DFT results

| compound | space group | case | theory | remark | result |
|---|---|---|---|---|---|
| BiIn$_2$O$_6$Sb | No. 31 | -1% [001] uniaxial strain | PBEsol | - | cell volume per atom 13.4 Å³ per atom |
| 1T-hafnium disulfide | - | +0.75% [11$\bar{2}$0] uniaxial strain | r2SCANh | - | calculated minimum direct band gap 2.808 eV |
| AlBNP | No. 26 | -1.5% equibiaxial strain in (100) | PBEsol | - | min. optical phonon freq. at Γ (imag. as negative) 155.3 cm^-1; directionally averaged lattice thermal conductivity κ$_L$ at 300 K 60.84 W/m-K; Tr(κ$_L$)/3 at 300 K with zero isotopic mass variance 61.43 W/m-K |
| AgAlI$_6$Rb$_2$ | No. 225 | - | mTASK | - | conduction-band effective mass 0.20 mₑ |
| Cd$_4$Hg$_2$SeTe$_5$ | No. 156 | - | PET-OMat-S (machine-learned potential) | - | cell volume per atom 35.5 Å³ per atom |
| AsIn$_4$NP$_2$ | No. 160 | P = 2 GPa | r2SCAN | - | min. optical phonon freq. at Γ (imag. as negative) 35.47 cm^-1 |
| AlGaNa$_2$O$_4$ | No. 82 | - | PET-MAD-S 1.6 (machine-learned potential) | - | min. optical phonon freq. at Γ (imag. as negative) 145.6 cm^-1; directionally averaged lattice thermal conductivity κ$_L$ at 300 K 6.352 W/m-K; lattice contribution to the thermal conductivity normal to the c axis at 300 K 6.654 W/m-K; phonon thermal conductivity along the c-axis at 300 K 5.747 W/m-K; Tr(κ$_L$)/3 at 300 K with zero isotopic mass variance 6.363 W/m-K |
| B$_2$CoFe$_3$ | No. 42 | - | MACE-MPA-0 (machine-learned potential) | - | bulk elastic modulus 233 GPa |
| CsCuC2 | P42/mmc | +1.5% uniaxial strain along [110] | r2SCAN+D3(BJ) | - | energy relative to the unstrained structure 0.084 meV per atom; stress along the uniaxial loading direction (positive for tension) 0.067 GPa |
| BiLaNa$_2$S$_4$ | No. 10 | - | PBEsol | doubtful: two programs disagree under PBEsol | direction-averaged hole mass m$_h$ (harmonic mean) 0.545 mₑ |
| Nb$_2$S$_3$V | No. 155 | - | PBEsol | - | bulk elastic modulus 193 GPa |
| Co$_5$Fe$_4$ | No. 139 | - | MACE-MPA-0 (machine-learned potential) | - | cell volume per atom 11.5 Å³ per atom |
| Se$_4$Sn$_2$TaTe$_2$ | No. 12 | - | PET-OMAD-S (machine-learned potential) | - | cell volume per atom 26.5 Å³ per atom |
| Au$_2$LiSi | No. 225 | - | HSE06 | without LO-TO splitting | highest Γ-point phonon frequency 358 cm^-1 |
| COZr$_2$ | No. 166 | +1% [0001] uniaxial strain, lateral dimensions fixed | LDA | - | calculated bandgap energy 0.00 eV |
| ScMnCo4 | F-43m | - | SevenNet-0 (machine-learned potential) | without LO-TO splitting | highest Γ-point phonon frequency 379 cm^-1 |
| CuGaMg$_4$ | No. 97 | +3% equibiaxial strain in (100) | r2SCAN | without LO-TO splitting | highest Γ-point phonon frequency 275 cm^-1 |
| C$_4$Ge$_3$Ti | No. 160 | - | PBEsol | - | calculated bandgap energy 0.97 eV |
| ScTi | No. 187 | superlattice period 1 + 1 | HSE06 | - | calculated bandgap energy 0.00 eV |
| Al$_3$AsPSb | No. 20 | - | PBEsol | - | calculated minimum direct band gap 1.141 eV |
| AgLa$_2$Si | No. 225 | - | r2SCAN | - | cell volume per atom 26.7 Å³ per atom |
| Cs2AgRhCl6 | P-3m1 | -2% biaxial strain in the (10-10) plane | r2SCAN | - | cell parameter along the c axis 6.415 Å; ρ 4.006 g/cm3; ⟨d$_{NN}$⟩ 2.643 Å; shortest Cs–neighbor distance in the first coordination shell 3.548 Å; longest Cs–neighbour distance in the first coordination sphere 3.647 Å; (10$\bar{1}$0) out-of-plane strain 0.798 % |
| O$_7$Si$_2$SnTi | No. 5 | in the SnZrSi$_2$O$_7$ lattice | r2SCAN | without LO-TO splitting | highest Γ-point phonon frequency 959 cm^-1 |
| BaBr$_6$NiZn | No. 149 | - | HSE06 | doubtful | conduction-band effective mass 3.45 mₑ |